DFT results

DFT (LDA) gives a MoMn2B4(100) slab (space group Immm) (slab thickness = 4.5 Å) a work function Φ of 5.22 eV.